Q: What does HSE06 on r2SCAN geometries give for InP (F-43m) with Ga on 6.25% of the In sites (1.2×10²¹ cm⁻³) (periodic array of neutral dopants, at the undoped r2SCAN+rVV10 lattice, no spin-orbit coupling) (remark: not checked against measurements)?
A: The ΔE_V on doping (host-core aligned) is -0.015 eV, the retained spectral weight at the valence band maximum (VBM) is 99 %, the Ga share of the VB edge is 1.1 %, the ΔE_C on doping (host-core aligned) is -0.052 eV, the conduction-band-edge spectral weight after doping is 99 % and the projection of the CBM state onto Ga is 3.4 %.

Task: estimate the DFT-r2SCAN result for an O atom (bonded to 2 Ga and 1 Zn; 3.38 Å from the defect) at interstitial H (charge -1; as H on metal; nearest metals Zn at 1.7 Å, Zn at 1.7 Å, Zn at 2.8 Å, Zn at 3.1 Å and Ga at 3.2 Å) in amorphous ternary oxide containing gallium and zinc in a mole ratio of 1 to 1 (remark: not checked against measurements; a learned potential made the glass; usually not the lowest form at this charge; without the cell's charged background, about 0.2 eV higher per unit of positive charge; with the core hole its sign may differ).
Answer: initial-state contribution to the O 1s binding energy shift from the average over O atoms in the defect-free film 0.01 eV and O 1s binding energy shift in the initial-state approximation, relative to the same atom without the defect -0.02 eV

Q: What does PBEsol ΔSCF on r2SCAN+rVV10 geometries give for an Al atom (in AlCl2; bonded to 2 Cl, and to 2 O of the surface) of reacted AlCl3 (split into AlCl2 (on Hf and O) and Cl (on Hf)) on clean m-HfO2(001) (coverage 0.95 × 10¹⁴ cm⁻²) (remark: not checked against measurements; the surface is metastable, as it has a lower form; other products may be lower)?
A: The Al 2p3/2 BE shift from Al with 3 bonded Cl neighbors in AlCl3 vapor is -3.11 eV.

Q: What does DFT-PBEsol give for Ti2AlC (P63/mmc) (MAX-phase structure, in tension along [0001], other stresses relaxed) (remark: not checked against measurements)?
A: The nominal tensile strain at the stress maximum is 22.5 %.

Task: estimate the DD-PBE0 on HSE06 geometries result for In on Ge's site next to a vacancy of Ge in diamond-cubic Ge (Fd-3m) (at the measured lattice, charge 0, spin 1/2, about C2h symmetry, nucleus: In with 6 Ge at 2.87 to 2.90 Å, part of the defect, 2.87 Å from the atom with the most spin) (remark: probably depends on the cell's size; sensitive to the k-mesh; the isotropic part lacks core polarization).
Answer: isotropic hyperfine coupling constant a_iso for ¹¹⁵In -10.1 MHz and ¹¹⁵In dipolar hyperfine coupling T (A∥ = A_iso + 2T) -2.46 MHz

Q: What does harmonic transition-state theory on optB88-vdW//rev-vdW-DF2 give for the reaction NiCp2* → Ni(Cp)* + (Cp)* on Ni/Si-terminated NiSi(111) precovered with 2.6 H per nm² (lateral cell area: 1.54 nm²) (remark: the same calculation in rev-vdW-DF2 missed its lab check on clean surfaces' barriers; any barrier to entering the layer is left out; DFT didn't follow the whole path; may be too fast, as any rise to the separated fragments isn't counted)?
A: The common logarithm of the reaction probability per surface collision from the gas phase at 300 °C, layer blocking not included is -4.6.

Task: estimate the RPBE ΔSCF on r2SCAN+rVV10 geometries result for a surface Mo atom (bonded to 10 Mo, and to N of the adsorbate; 0.4 Å above the adsorbate-free surface's top heavy atom; one of 2 alike) beside intact adsorbed Mo(NtBu)2(NMe2)2 on pristine Mo(110) (coverage 0.65 × 10¹⁴ cm⁻²) (remark: its lab check passed, but had no case like this; at best metastable, as a reacted form is lower).
Answer: BE(Mo 3d5/2) relative to the Fermi edge with single-line experimental calibration 228.09 eV and ΔE_B(Mo 3d5/2) relative to the substrate line 0.20 eV

Task: estimate the DFT-r2SCAN result for Pt on Ta's site in amorphous Ni50Ta50 (mean over sites) (remark: a learned potential made the glass).
Answer: Q_B(Pt) -1.42 e, Bader volume of Pt 20.1 Å^3, atomic magnetic moment of Pt 0 μB and minimum interatomic distance to Pt 2.50 angstrom